Computed values

tetragonal Hf3NbPd2 (P4/mmm) | r2SCAN meta-GGA | imaginary part of the dielectric constant due to interband transitions at 0.5 eV: 70 | imaginary part of the dielectric constant due to interband transitions at 0.75 eV: 51 | imaginary part of the dielectric constant due to interband transitions at 1 eV: 44 | imaginary part of the dielectric constant due to interband transitions at 1.25 eV: 32 | imaginary part of the dielectric constant due to interband transitions at 1.5 eV: 29 | imaginary part of the dielectric constant due to interband transitions at 2 eV: 14
Ca3Ge2N2 (P21/m) | r2SCAN meta-GGA | imaginary part of the dielectric constant due to interband transitions at 3 eV: 6.1 | imaginary part of the dielectric constant due to interband transitions at 5 eV: 6.4
Ca3Cu2Ge2P4 (P-3m1) | r²SCAN+rVV10 | imaginary part of the dielectric constant due to interband transitions at 3 eV: 16 | imaginary part of the dielectric constant due to interband transitions at 5 eV: 8.8
orthorhombic TiTaB4 (Immm) | r2SCAN meta-GGA | imaginary part of the dielectric constant due to interband transitions at 3 eV: 13 | imaginary part of the dielectric constant due to interband transitions at 5 eV: 8.6
Sr3Au4Al7 (C2/m) | r2SCAN meta-GGA | imaginary part of the dielectric constant due to interband transitions at 3 eV: 9.8 | imaginary part of the dielectric constant due to interband transitions at 5 eV: 5.3
LaPd2Ge2 (I4/mmm) | r2SCAN meta-GGA | imaginary part of the dielectric constant due to interband transitions at 3 eV: 7.9 | imaginary part of the dielectric constant due to interband transitions at 5 eV: 9.2
orthorhombic Ca3Mg8Zn3 (Immm) | r2SCAN meta-GGA | imaginary part of the dielectric constant due to interband transitions at 3 eV: 5.3 | imaginary part of the dielectric constant due to interband transitions at 5 eV: 2.3
Sr2IrAuC (P4/mmm) | r2SCAN meta-GGA | imaginary part of the dielectric constant due to interband transitions at 0.5 eV: 5.4 | imaginary part of the dielectric constant due to interband transitions at 0.75 eV: 2.7 | imaginary part of the dielectric constant due to interband transitions at 1 eV: 1.8 | imaginary part of the dielectric constant due to interband transitions at 1.25 eV: 7.5 | imaginary part of the dielectric constant due to interband transitions at 1.5 eV: 15 | imaginary part of the dielectric constant due to interband transitions at 2 eV: 14